Computed values

the gas-phase ion-pair formation e⁻ + GeH(OH)3 → Ge(OH)3⁺ + H⁻ + e⁻
functional: r²SCAN-D4//ωB97X-D3(BJ)
remark: not checked against measurements
thermochemical threshold energy at 0 K: 10.45 eV

gas-phase ion-pair formation e⁻ + GeMeCl → GeMe⁺ + Cl⁻ + e⁻
functional: PBE0-D3(BJ)//ωB97X-D3(BJ)
remark: not checked against measurements
thermochemical threshold energy at 0 K: 7.65 eV

the gas-phase ion-pair formation e⁻ + CClBr2I → CClBrI⁺ + Br⁻ + e⁻
functional: ωB97M-V//ωB97X-D3(BJ)
remark: not checked against measurements
thermochemical threshold energy at 0 K: 6.69 eV

electron attachment to an isolated SeH(CF3) molecule with dissociation into neutral SeH and the CF3⁻ anion
functional: PBE0-D3(BJ)//ωB97X-D3(BJ)
remark: not checked against measurements
thermochemical threshold energy at 0 K: 1.14 eV

e + NiPr2 → CH3 + CH3CHNCH(CH3)2+ + 2e (dissociative ionization, gas phase), parent molecule: diisopropylaminyl radical
functional: CCSD(T)//ωB97X-D3(BJ)
remark: not checked against measurements
thermochemical threshold energy at 0 K: 9.32 eV

gas-phase ion-pair formation e⁻ + Mo(O)Et → MoEt⁺ (rearranged) + O⁻ + e⁻
functional: PBE0-D3(BJ)//ωB97X-D3(BJ)
remark: not checked against measurements
thermochemical threshold energy at 0 K: 11.14 eV

gas-phase electron-impact dissociative ionization e + SbBr2 → SbBr⁺ + Br + 2e
functional: B2GP-PLYP-D3(BJ)//ωB97X-D3(BJ)
remark: not checked against measurements
thermochemical threshold energy at 0 K: 10.83 eV

O⁻ production by DEA to gas-phase P(O)H with PH as the neutral fragment
functional: CCSD(T)//ωB97X-D3(BJ)
remark: not checked against measurements
thermochemical threshold energy at 0 K: 4.40 eV

gas-phase electron-impact dissociative ionization e + PdCl2 → PdCl⁺ + Cl + 2e
functional: B2GP-PLYP-D3(BJ)//ωB97X-D3(BJ)
remark: not checked against measurements
thermochemical threshold energy at 0 K: 11.96 eV

the gas-phase ion-pair formation e⁻ + MoCl(CO)5 → Mo(CO)5⁺ + Cl⁻ + e⁻
functional: ωB97M-V//ωB97X-D3(BJ)
remark: not checked against measurements
thermochemical threshold energy at 0 K: 7.09 eV

the gas-phase dissociative electron attachment e⁻ + ZnMe(SMe) → ZnMe + SMe⁻
functional: PBE0-D3(BJ)//ωB97X-D3(BJ)
remark: not checked against measurements
thermochemical threshold energy at 0 K: 1.61 eV

GeCl2I⁻ + I dissociation channel of electron attachment to an isolated GeCl2I2 molecule
functional: r²SCAN-D4//ωB97X-D3(BJ)
remark: not checked against measurements
thermochemical threshold energy at 0 K: -1.36 eV

gas-phase dissociative ionization e⁻ + SiH3(Me-amd) → SiH3 + Me-amd⁺ (rearranged) + 2 e⁻, Me-amd: N,N'-dimethylacetamidinato
functional: r²SCAN-D4//ωB97X-D3(BJ)
remark: not checked against measurements
thermochemical threshold energy at 0 K: 11.81 eV

gas-phase dissociative ionization e⁻ + Si(NEt2) → Si⁺ + NEt2 + 2 e⁻
functional: CCSD(T)//ωB97X-D3(BJ)
remark: not checked against measurements
thermochemical threshold energy at 0 K: 12.02 eV

the gas-phase dissociative ionization e⁻ + GaH(NH3) → Ga(NH3)⁺ + H + 2 e⁻
functional: ωB97M-V//ωB97X-D3(BJ)
remark: not checked against measurements
thermochemical threshold energy at 0 K: 7.77 eV

gas-phase dissociative ionization e⁻ + TeEtF → TeF + C2H5⁺ + 2 e⁻
functional: B2GP-PLYP-D3(BJ)//ωB97X-D3(BJ)
remark: not checked against measurements
thermochemical threshold energy at 0 K: 10.28 eV

Br⁻ production by DEA to gas-phase AsHBr2 with AsHBr as the neutral fragment
functional: B2GP-PLYP-D3(BJ)//ωB97X-D3(BJ)
remark: not checked against measurements
thermochemical threshold energy at 0 K: -0.68 eV

electron-impact ion-pair formation from gas-phase MoSCl3 giving MoSCl2⁺ and Cl⁻
functional: CCSD(T)//ωB97X-D3(BJ)
remark: not checked against measurements; some of this molecule's thresholds have a large triples correction
thermochemical threshold energy at 0 K: 8.52 eV

SbCl(NCO)⁻ + Cl dissociation channel of electron attachment to an isolated SbCl2(NCO) molecule
functional: CCSD(T)//ωB97X-D3(BJ)
remark: not checked against measurements
thermochemical threshold energy at 0 K: 1.38 eV

gas-phase dissociative ionization e⁻ + AsH(NMe2) → AsH⁺ + NMe2 + 2 e⁻
functional: r²SCAN-D4//ωB97X-D3(BJ)
remark: not checked against measurements
thermochemical threshold energy at 0 K: 12.02 eV

the gas-phase ion-pair formation e⁻ + Si(vinyl)Cl3 → Si(vinyl)Cl2⁺ + Cl⁻ + e⁻
functional: r²SCAN-D4//ωB97X-D3(BJ)
remark: not checked against measurements
thermochemical threshold energy at 0 K: 8.23 eV

I⁻ production by DEA to gas-phase SiHBrI with SiHBr as the neutral fragment
functional: r²SCAN-D4//ωB97X-D3(BJ)
remark: not checked against measurements
thermochemical threshold energy at 0 K: -0.77 eV

the gas-phase dissociative ionization e⁻ + MoCl3Br → MoCl3 + Br⁺ + 2 e⁻
functional: CCSD(T)//ωB97X-D3(BJ)
remark: not checked against measurements; some of this molecule's thresholds have a large triples correction
thermochemical threshold energy at 0 K: 14.42 eV

F⁻ production by DEA to gas-phase PFCl with PCl as the neutral fragment
functional: B2GP-PLYP-D3(BJ)//ωB97X-D3(BJ)
remark: not checked against measurements
thermochemical threshold energy at 0 K: 1.42 eV

the gas-phase dissociative ionization e⁻ + B(NH2)2 → B(NH2)⁺ + NH2 + 2 e⁻
functional: PBE0-D3(BJ)//ωB97X-D3(BJ)
remark: not checked against measurements
thermochemical threshold energy at 0 K: 12.94 eV

the gas-phase dissociative electron attachment e⁻ + GeCp2 → GeCp⁻ (rearranged) + Cp
functional: ωB97M-V//ωB97X-D3(BJ)
remark: not checked against measurements
thermochemical threshold energy at 0 K: 2.17 eV

gas-phase dissociative electron attachment e⁻ + MgCl(OMe) → MgCl⁻ + OCH3
functional: r²SCAN-D4//ωB97X-D3(BJ)
remark: not checked against measurements
thermochemical threshold energy at 0 K: 2.37 eV

gas-phase dissociative electron attachment e⁻ + nOctSH → CH2CH2CH2CH2CH2CH2SH + C2H5⁻, parent molecule: 1-octanethiol
functional: r²SCAN-D4//ωB97X-D3(BJ)
remark: not checked against measurements
thermochemical threshold energy at 0 K: 3.76 eV

BHI⁻ + I dissociation channel of electron attachment to an isolated BHI2 molecule
functional: r²SCAN-D4//ωB97X-D3(BJ)
remark: not checked against measurements
thermochemical threshold energy at 0 K: 2.52 eV

the gas-phase dissociative electron attachment e⁻ + Si(NH2)(NMe2) → Si(NMe2)⁻ + NH2
functional: PBE0-D3(BJ)//ωB97X-D3(BJ)
remark: not checked against measurements; a ground state's spin is unsure
thermochemical threshold energy at 0 K: 3.83 eV

gas-phase dissociative ionization e⁻ + NbCl4(NHMe) → NbCl3(NHMe) + Cl⁺ + 2 e⁻
functional: r²SCAN-D4//ωB97X-D3(BJ)
remark: not checked against measurements
thermochemical threshold energy at 0 K: 16.26 eV

gas-phase EI fragmentation of (NbCl5)2 giving [NbCl5]⁺ + NbCl5 + 2e⁻
functional: r²SCAN-D4//ωB97X-D3(BJ)
remark: not checked against measurements
thermochemical threshold energy at 0 K: 10.48 eV